According to r2SCAN ΔSCF on r2SCAN+rVV10 geometries, a Cl atom (bonded to Ta; one of 5 alike) of intact adsorbed TaCl5 on (2×1)-reconstructed Si(100) surface with one Si–NH2 and one Si–H per dimer, all Si–NH2 on the same side of the row (coverage 0.85 × 10¹⁴ cm⁻²) (remark: not checked against measurements) has an initial-state part of the Cl 2p3/2 BE shift, referenced to Cl bonded to Ta in gaseous TaCl5, mean over 5 such atoms of -1.24 eV.